Calculated properties

## Ga2ZnZr (111) (P4/mmm, no. 123)
the study of adsorption in HSE06+D4 (starting from r2SCAN's structures) results
HSE06-D4 Ead of H: -0.48 eV

## BeCa2Si2O7 (P-42_1m, no. 113)
G0W0 with the Bethe-Salpeter equation (from r2SCAN) results
remark: estimated for the indirect exciton, with the direct one at 7.78 eV
calculated optical bandgap at the G0W0/BSE level: 7.48 eV

## Zr6P2O (310) (C2/m, no. 12)
r²SCAN results
hydrogen adsorption energy calculated with the r²SCAN functional: -1.42 eV

## Cu3TaTe4 (I-42m)
the study of doping limits (r2SCAN+rVV10, against HSE06's band edges) results
n-type dopability limit below the conduction-band minimum (CBM): 0.06 eV

## Ti2C (Fd-3m, no. 227)
r²SCAN results
volume: 13.3 Å³ per atom

## InCd2AgS4 (100) (Pmn2_1, no. 31)
r2SCAN+rVV10 results
surface energy per unit area: 0.55 J m⁻²

## sinoite (Si2ON2), point defect Li_i
r2SCAN, against HSE06's band edges results
donor level below the CBM: 1.16 eV
depth of the defect's deepest level from the nearer band edge: 1.16 eV

## Cs2PSe5 (P-1, no. 2)
HSE results
calculated direct gap Eg^dir: 2.46 eV
calculated energy gap including spin-orbit interaction: 2.31 eV

## MgAg2SiS4 (011) (Pc, no. 7)
r2SCAN+rVV10 results
surface energy per unit area: 0.51 J m⁻²

## CdPd5Se (P4/mmm, no. 123)
r²SCAN results
ΔEf: -0.32 eV atom⁻¹

## ZrNBr (Pmmn, no. 59)
r2SCAN+rVV10 results
volumetric mass density: 4.76 g/cc
signed distance to the hull of all other phases (positive above): 42 meV per atom
cohesive energy Ec: 5.97 eV atom⁻¹

## KLiSe (P4/nmm), (001) surface
r²SCAN results
surface energy per unit area: 0.18 J m⁻²

## Ga24Ge5O48C (P2/m, no. 10)
r2SCANh results
calculated bandgap: 3.21 eV

## cubic perovskite EuLiH3
r²SCAN results
B0: 49 GPa

## Y4N2Te2S (C2/m, no. 12)
r2SCAN+rVV10 results
G: 36 GPa
E-modulus: 92 GPa

## BaIn2P2 (P63/mmc)
r²SCAN results
B0: 53 GPa

## LiCuMnO4 (Imma), (110) surface
RPBE results
DFT-RPBE adsorption energy Ead of molecularly adsorbed NH3: -0.63 eV

## Zr15NiSi16 (Cm)
r²SCAN results
ΔEf: -0.88 eV atom⁻¹

## Ca7GeMo8O32 (P1, no. 1)
r2SCANh results
calculated bandgap: 3.58 eV

## antifluorite K2Te (111)
band alignment in G0W0 (on r2SCAN's bands) results
E_vac − E_VBM at the G0W0 level: 5.11 eV
electron affinity χ of the lowest-energy surface from G_0W_0: 1.08 eV

## RhZrGe (Pnma, no. 62)
r2SCAN+rVV10 results
B0: 183 GPa

## Rh3Ca2Si5 (20-1) (C2/c, no. 15)
r²SCAN results
work function Φ: 3.96 eV

## In2Ir3Zr2 (R-3m, no. 166)
r²SCAN results
B0: 162 GPa

## Au2Pa (10-12) (P6/mmm, no. 191)
r2SCAN+rVV10 results
surface energy per unit area: 1.81 J m⁻²